Compound & Symmetry & Case & Method & Remark & Result \\
\hline
monoclinic HfO$_2$ & P2$_1$/c & nitrogen–tantalum defect pair (N$_{O}$–Ta$_{Hf}$), charge +1, spin 1/2, on the O site with 3 Hf at a mean 2.08 Å, about C1 symmetry, nucleus: N with 1 Ta at 2.02 Å and 2 Hf at 2.16 to 2.22 Å, part of the defect and with the most spin & HSE06 & this charge is never the stable one & nitrogen-14 hyperfine interaction tensor eigenvalue closest to zero -17.0 MHz; intermediate-magnitude principal value of the ¹⁴N hyperfine tensor -17.7 MHz; largest-magnitude principal value of the ¹⁴N hyperfine tensor 91.7 MHz; core-polarization contribution to the ¹⁴N isotropic hyperfine coupling constant -36.9 MHz \\
bimolecular gas-phase exchange TaH$_3$(CH$_3$O)$_2$ + SiH$_4$ → TaH$_4$(CH$_3$O) + SiH$_3$OCH$_3$ & - & - & transition-state theory with Eckart tunneling on ωB97M-V//ωB97X-D3(BJ) & not checked against measurements; in ωB97M-V at 300 °C it's limited by the products' separation, so only an upper bound & log10 of the reaction efficiency k/k$_{coll}$ at 100 °C in the high-pressure limit -16.0; log10 of the reaction efficiency k/k$_{coll}$ at 200 °C in the high-pressure limit -12.3; log10 of the reaction efficiency k/k$_{coll}$ at 300 °C in the high-pressure limit -10.0; log10 of the reaction efficiency k/k$_{coll}$ at 400 °C in the high-pressure limit -8.9 \\
amorphous Si3N4 with 4.3 F and 4.3 NH per nm² & - & etch step (*N)SiF3 + HF(g) + H2O(g) → *NH + H2O(g) + SiF4(g) (HF breaking the last Si-N back bond, with H2O as the proton's relay; once the site has reacted with 2 HF), at the Si that starts bonded to F at 1.57, F at 1.57, F at 1.58 and N at 1.68 Å, whose 1.68 Å bond breaks, 1.16 nm² cell & RPBE//r²SCAN+rVV10 & not checked against measurements; one patch of a glass that a learned potential made; one site of one small amorphous model; the reference surface relaxed to a lower form; the surface is metastable, as it has a lower form & pre-reaction coadsorption energy of the two molecules (negative values indicate binding) -0.50 eV \\
Mo(110), with half a layer of O in threefold hollows (2×1) & - & O atom (bonded to C and Si, and to Mo of the surface; one of 2 alike) of intact adsorbed Si(OEt)4, coverage 0.89 per nm² & r²SCAN+rVV10 & at best metastable, as a reacted form is lower & oxygen–carbon bond length 1.47 Å; oxygen–silicon bond length 1.67 Å; O(adsorbate)-Mo(surface) bond distance 2.57 Å; z coordinate relative to the highest non-hydrogen atom of the slab without adsorbate 1.3 Å \\
amorphous In-Ga-Zn-O (In:Ga:Zn = 1:1:4) & - & Zn atom (bonded to 4 O and 1 H; to 4 O without the defect; 2.19 Å from the defect) at an O vacancy holding two H (charge 0; as two H on metals; the missing O was bonded to 1 In, 1 Ga and 2 Zn; nearest metals Ga at 1.8 Å, Zn at 2.1 Å, In at 2.4 Å, Zn at 2.6 Å and Ga at 3.3 Å) & r2SCAN & not checked against measurements; a learned potential made the glass; with the core hole its sign may differ & initial-state Zn 1s core-level binding energy shift relative to the Zn average in the defect-free film 0.03 eV; defect-induced initial-state shift in the Zn 1s binding energy of the same atom 0.00 eV \\
extra Ag atom in phosphosilicate glass with one P to eight Si & - & net charge -1, Fermi energy at midgap, cell average over ground-state sites & r²SCAN+rVV10 on r²SCAN geometries & not checked against measurements; the glass is a bond-switching model & formation energy in the Ag-rich limit (bulk Ag reference) 3.45 eV; solution energy relative to a free Ag atom 0.28 eV \\
pristine monoclinic ZrO$_2$(-111) & - & surface O atom (bonded to 2 Zr, and to Si of the adsorbate; 0.2 Å above the adsorbate-free surface's top heavy atom) beside reacted SiH3Cl (split into SiH3 (on O) and Cl (on Zr)), surface concentration Γ = 0.75 nm⁻² & r²SCAN ΔSCF on r²SCAN+rVV10 geometries & its lab check passed, but had no case like this; other products may be lower & O 1s binding energy (referenced to the vacuum level of the adsorbate-free surface, calibrated to one measured line) 536.20 eV; O 1s chemical shift referenced to the substrate's own O 1s line 1.05 eV; initial-state O 1s chemical shift referenced to the substrate signal 0.27 eV; final-state contribution to the O 1s core-level shift relative to the substrate peak 0.78 eV \\
rutile GeO$_2$ & P4$_2$/mnm & nitrogen on the oxygen site (N$_{O}$), total magnetic moment 0 μB for q = +5 and 1 μB for q = +4, metastable configuration at q = +4 & HISS & it has rearranged away from the named sites; the same atoms are lower as another defect; an unsure charge correction; such values missed their lab check & Franck–Condon relaxation energy in charge state +5 after a vertical transition from charge state +4 1.71 eV; S (q = +5, from the q = +4 geometry) 40; effective vibrational quantum ħΩ at charge +5 along the generalized coordinate Q between charge states +5 and +4 38 meV; effective vibrational quantum ħΩ at charge +4 along the generalized coordinate Q between charge states +5 and +4 43 meV; emission bandwidth at 0 K for hole capture by a center of charge +4 0.67 eV \\
amorphous In-Zn mixed oxide with a molar In-to-Zn ratio of 1:2 & - & O atom (bonded to 2 In and 2 Zn; 3.55 Å from the defect) at an O vacancy holding two H (charge +2; as one H on metal and a hydroxyl; the missing O was bonded to 1 In and 3 Zn; nearest metals Zn at 1.7 Å, In at 1.9 Å, Zn at 2.2 Å, Zn at 2.7 Å and In at 3.3 Å) & r2SCAN & not checked against measurements; a learned potential made the glass; without the cell's charged background, about 0.2 eV higher per unit of positive charge; with the core hole its sign may differ & initial-state O 1s core-level binding energy shift relative to the O average in the defect-free film 0.01 eV; defect-induced initial-state shift in the O 1s binding energy of the same atom 0.10 eV \\
calcium and zirconium co-doped AlN, hexagonal BN-like polymorph with planarity enforced, 8.33% and 8.33% of cation sites respectively & - & Al$_{40}$Ca$_4$Zr$_4$N$_{48}$ SQS supercell, one configuration, coherent with wurtzite (0001) at -3% biaxial strain & HSE06 on r²SCAN+rVV10 geometries & this method missed its lab check & theoretical band gap (counting any defect levels) 3.50 eV \\
reaction in water of the H$_2$PO$_4$⁻ anion with the silicon nitride model compound Si(NHSiH$_3$)(NH$_2$)$_2$-NHSiH$_3$ to break the Si–N bond & - & 3 extra explicit H2O, [etchant] = 1 M, associative pathway & PBE0-D3(BJ)/SMD//B3LYP-D4 & this method missed its lab check & free energy of the pre-reaction complex with respect to the isolated reactants at 25 °C 0.8 kJ/mol; G$_{rel}$ of the 1st TS (forming Si–O bond, 25 °C, zero at separated reactants) 31.2 kJ/mol; G(first intermediate, adduct) − G(separated reactants) at 25 °C -22.5 kJ/mol; Gibbs free energy of the second transition state (H transfer) relative to the separated reactants at 25 °C -9.2 kJ/mol; relative Gibbs energy of the adduct INT2 (25 °C, separated reactants as zero) -4.3 kJ/mol; relative free energy ΔG of the adduct INT3 at 25 °C with the separated reactants as reference -5.1 kJ/mol \\
Ga/Fe(100) (single adatom) & - & - & transition-state theory on r²SCAN+rVV10 with RPBE's prefactor & this method missed its lab check on barriers; the prefactor is assumed, and may be tenfold off & atomic exchange rate per path, adatom with surface atom, at 25 °C 1.3e-05 s⁻¹; atomic exchange rate per path, adatom with surface atom, at 100 °C 0.045 s⁻¹; atomic exchange rate per path, adatom with surface atom, at 250 °C 460 s⁻¹; atomic exchange rate per path, adatom with surface atom, at 400 °C 77000 s⁻¹ \\
bare Cu(111) & - & reaction SiH3* → SiH2* + H* (further dissociation; following SiH4 → SiH3* + H*; the grafted Si is bonded to three Cu of the surface), 0.88 nm² cell & RPBE//r²SCAN+rVV10 & not checked against measurements & reaction energy 0.36 eV; ΔE$_{rxn}$, product at the best site found 0.22 eV \\
bare anatase TiO2(101) & - & reaction Zr(NMe2)4 → Zr(NMe2)3* + NMe2* (dissociative adsorption), 1.16 nm² cell & r²SCAN+rVV10 & crowded by its periodic images; the saddle covers only a later part of the step; charges from the smooth valence density & Bader charge on the reacting Ti atom in the transition state 2.30 e; Bader charge on the reacting O atom in the transition state -1.24 e; Bader charge on the reacting Zr atom in the transition state 2.45 e; Bader charge on the reacting N atom in the transition state -1.25 e \\
gaseous GaMe(NMe3) & - & name: methyl(trimethylamine)gallium & binary-encounter-Bethe (BEB) theory on G0W0 levels//ωB97X-D3(BJ) & not checked against measurements & total electron ionization cross section at 8 eV 0.408 Å²; total electron ionization cross section at 10 eV 1.18 Å²; total electron ionization cross section at 12 eV 2.02 Å²; total electron ionization cross section at 15 eV 3.92 Å²; total electron ionization cross section at 20 eV 7.97 Å²; total electron ionization cross section at 30 eV 13.7 Å² \\
ordered ZnSe$_{0.25}$S$_{0.75}$ & P-43m & gold in an interstitial position (Au$_{i}$), atomically ordered alloy & r²SCAN with HSE06 band edges & a lower state may be missing; spin-orbit coupling matters here, and is left out; less sure for a partly filled d or f shell; the host's gap may be too narrow & (+/-) defect level above the top of the valence band 2.64 eV; (+/-) defect level below the bottom of the conduction band 0.40 eV \\
water-solvated [Te(HO$_2$)(OH)$_3$] complex & - & seesaw, singlet, ligand bound by 1 O, protonated at O; ligand, in any protonation state: peroxide & B3LYP-D4/C-PCM with no outer waters & - & largest harmonic vibrational wave number ν̃ 3736 cm^-1 \\
reaction AlH(CH3)2* → AlH(CH3)* + CH3* on Al/Ni-terminated NiAl(110) precovered with 2.4 dmap per nm² & - & 1.64 nm² cell, dmap: 1-dimethylamino-2-propoxide & r²SCAN+rVV10//rev-vdW-DF2 & the same calculation in rev-vdW-DF2 missed its lab check on clean surfaces' barriers; the layer has a lower arrangement that the search missed; it binds differently on the clean surface; the clean surface's cell may differ in width & ΔΔE_TS (covered − clean, each vs. gas phase) 0.59 eV \\
hexagonal La$_2$O$_3$ & - & aluminum–nitrogen defect pair (Al$_{La}$–N$_{O}$), lowest-energy configuration for each charge state & r2SCAN & the supercell may bias an open shell's anisotropy; not checked against measurements & formation energy shift per percent of tensile biaxial (001) strain, q = +2, at E$_F$ = E$_V$ 175 meV/%; rate of change of the formation energy with uniaxial-stress tensile strain along [100], q = +2, Fermi energy at the valence band edge, lowest value over orientations -41 meV/%; maximum strain derivative of the defect formation energy over orientations, uniaxial tension along [100], charge state +2, Fermi level at the VBM 89 meV/% \\
amorphous In-Ga-Zn oxide (In:Ga:Zn = 3:1:1) & - & Ga atom (bonded to 5 O; 3.23 Å from the defect) at an O vacancy with one H 4.0 Å away (charge -1; as H on metal; the missing O was bonded to 2 In and 2 Zn; the metals nearest to the vacant site are Ga at 1.6 Å, In at 1.6 Å, Zn at 2.1 Å, Ga at 3.2 Å and Zn at 3.4 Å) & HSE06 on r²SCAN geometries & such values missed their lab check; a learned potential made the glass; it may ionize in a larger cell; metals trap two of the electrons, and in HSE06 such forms are almost never as stable as charge +1 & ⁷¹Ga quadrupole coupling constant (C_Q) -16.3 MHz \\
amorphous Ga-Zn mixed oxide with a molar Ga-to-Zn ratio of 1:1 & - & Zn atom (neighbours O at 1.90, 1.95 and 2.04 Å; nearest metal Ga at 2.68 Å; 2.38 Å from the defect) at an O vacancy (charge +1; the missing O was bonded to 2 Ga and 1 Zn; nearest metals Ga at 1.6 Å, Ga at 2.0 Å, Zn at 2.4 Å, Zn at 3.1 Å and Zn at 3.2 Å) & LAK on r²SCAN geometries & a learned potential made the glass; this form is never the stable one in HSE06 & local s spin magnetization inside the PAW sphere 0.031 electrons; p-projected spin density integrated over the atomic PAW sphere 0.053 electrons; l = 2 spin population in the atom's PAW augmentation sphere 0.021 electrons \\
amorphous HfO2 on amorphous SiO2 & - & interstitial O (charge -2; 1.4 Å into the amorphous SiO2 from the interface; nearest its centre are O at 0.0 Å, Si at 1.6 Å and Hf at 2.0 Å) in a stack & PBEsol on HSE06 geometries & atoms' shifts narrowly missed their lab check; one small model of the interface; includes a wider rearrangement of the stack; a lower structure may be missing & defect-induced initial-state O 1s core-level shift for one atom 3.0 Å from the defect center -0.46 eV; defect-induced initial-state O 1s core-level shift for one atom 3.2 Å from the defect center -0.17 eV; defect-induced initial-state Si 2p core-level shift for one atom 3.3 Å from the defect center -0.53 eV; defect-induced initial-state O 1s core-level shift for one atom 3.3 Å from the defect center -0.43 eV; initial-state O 1s core-electron binding energy shift (ΔCEBE) induced by the defect on one atom lying 3.4 Å from its centre, the lower in value of 2 classes at that radius -0.46 eV; defect-induced ΔE$_B$(O 1s) (initial state, one atom 3.4 Å from the defect center, higher of 2 distinct values there) -0.32 eV \\
amorphous In-Ga-Zn-O (In:Ga:Zn = 5:1:6) & - & O atom (neighbours Zn at 2.03 Å (which has 4 O), In at 2.14 Å (3 O), In at 2.17 Å (5 O), In at 2.21 Å (6 O); 3.26 Å from the defect) at an O vacancy with one H 2.7 Å away (charge 0; as H on metal; the missing O was bonded to 2 In and 2 Zn; the metals nearest to the vacant site are In at 2.0 Å, Zn at 2.0 Å, In at 2.2 Å, Zn at 2.7 Å and Ga at 3.6 Å) & HSE06 on r²SCAN geometries & a learned potential made the glass; this form is never the stable one in HSE06 & local s spin magnetization inside the PAW sphere 0.005 electrons; p-projected spin density integrated over the atomic PAW sphere 0.043 electrons \\
amorphous Al$_2$O$_3$ with a surface OH density of 7.2 nm⁻² & - & surface Al atom (bonded to 5 O, and to O of the adsorbate; 1.9 Å below the adsorbate-free surface's top heavy atom) beside intact adsorbed Hf(OEt)4, surface concentration Γ = 0.45 nm⁻² & r²SCAN ΔSCF on r²SCAN+rVV10 geometries & its lab check passed, but had no case like this; one small patch, and a learned potential made the glass; the surface is metastable, as it has a lower form; a bond of the surface opens & Al 2p3/2 chemical shift referenced to the substrate's own Al 2p3/2 line 0.18 eV; initial-state Al 2p3/2 chemical shift referenced to the substrate signal 0.16 eV; final-state contribution to the Al 2p3/2 core-level shift relative to the substrate peak 0.02 eV \\
amorphous SiO$_2$/amorphous InGaZnO$_4$ heterostructure & - & Ga atom (bonded to 4 O at 1.81 to 1.89 Å; 1.8 Å from the defect's centre; 4.4 Å into the amorphous InGaZnO4 from the interface) at a Ga vacancy with added 3 H (charge 0; 3.0 Å into the amorphous InGaZnO4 from the interface) in a stack & r²SCAN ΔSCF on HSE06 geometries & atoms' shifts narrowly missed their lab check; one small model of the interface; includes a wider rearrangement of the stack; an unsure alignment; atoms move off their sites & Ga 2p core-level shift with respect to the mean binding energy in the interior of a-InGaZnO$_4$ without the defect 0.39 eV \\
zinc-blende AlAs & F-43m & C on As's site next to O on As's site, charge 0, Cs symmetry, local vibrational mode: the 2nd highest of 12 found about its light atoms & r2SCAN & further local modes may be missing & ω$_{harm}$ 602 cm^-1; harmonic vibrational frequency (64-site supercell, single k-point) 609 cm^-1; harmonic frequency with ¹³C substituted for ¹²C at the defect C atom 583 cm^-1 \\
Si$_{32}$P$_4$O$_{74}$ model of phosphosilicate glass with one phosphorus atom per eight silicon atoms & - & reaction P-O + HBr → P-Br + H-O of one molecule with one P-O bond, single P–O bond (1.58 Å) chosen for low TS and product energies, attacked P with 4 O neighbours, leaving O with 1 P and 1 Si neighbours at an angle of 143° to the bond & transition-state theory on r²SCAN+rVV10 & not checked against measurements; the glass is a bond-switching model; other bonds change too; the highest of 2 saddles; a higher saddle may lie on the way; no tunnelling or back reaction & log10 of the pre-exponential factor in s⁻¹ at 25 °C, including the zero-point contribution 11.7; intrinsic rate constant at 400 °C with the molecule in place at the bond (log10 of the value in s⁻¹) 3.3; log10 of the pre-exponential factor in s⁻¹ at 400 °C, including the zero-point contribution 12.3; intrinsic rate constant at 900 °C with the molecule in place at the bond (log10 of the value in s⁻¹) 7.4; log10 of the pre-exponential factor in s⁻¹ at 900 °C, including the zero-point contribution 12.5 \\
sinoite (Si$_2$N$_2$O) & - & vanadium on the silicon site, charge -1, spin 1, about C1 symmetry, nucleus: Si with 1 O at 1.63 Å and 3 N at 1.67 to 1.74 Å, 3.0 Å from the atom with the most spin & HSE06 & the isotropic part lacks core polarization & isotropic hyperfine interaction with the ²⁹Si nucleus -11.0 MHz; anisotropic ²⁹Si hyperfine constant b (A∥ = a + 2b) -0.82 MHz \\
bare (0001)-oriented Ru & - & band of the C-O stretch of O bonded to C and Ru (one mode per cell) at the reacting site after the step CoCp(CO)2 → Co(C5H5)(CO)* + CO*, simulation cell of 1.0 nm² & rev-vdW-DF2 & such values missed their lab check in r2SCAN+rVV10; the product may have lower forms & harmonic vibrational wavenumber ν̃ 1444 cm^-1 \\
AlN(0001) surface with three F atoms per four surface Al atoms & - & surface Al atom (bonded to 3 N, and to O of the adsorbate; 1.8 Å below the adsorbate-free surface's top heavy atom) beside intact adsorbed H2O, surface concentration Γ = 1.00 nm⁻² & r²SCAN ΔSCF on r²SCAN+rVV10 geometries & its lab check passed, but had no case like this; the slab has an unscreened polarization field; a bond of the surface opens & final-state contribution to the Al 2p3/2 core-level shift relative to the substrate peak 0.33 eV \\
bare InP(110) & - & reaction ZnEt2 → ZnEt* + Et* (dissociative adsorption), 1.47 nm² cell & HSE06-D3(BJ)//r²SCAN+rVV10 & not checked against measurements & adsorption energy prior to reaction, negative for binding -1.28 eV; reaction energy with the separated reactants as the zero of energy, to the product -1.64 eV; E(product, best site found) − E(separated reactants) -1.73 eV \\
Si$_{0.5}$Ge$_{0.5}$(100)-2×1 with one H saturating the dangling bond of each dimer atom & - & etch step (*Si)GeH3 → *SiH + GeH2(g) (GeH2 leaving; once the site has reacted with 2 H2), Ge site with initial bond lengths Ge–H 1.53, 1.53, 1.54 Å and Ge–Si 2.40 Å, 1.53 and 2.40 Å bonds cleaved, 1.22 nm² cell & HSE06-D3(BJ)//r²SCAN+rVV10 & its k-points omit Γ, so the gap may be too wide; one random arrangement of the alloy; the saddle covers only part of the step & theoretical transition-state bandgap of the thin slab with surface states 2.22 eV \\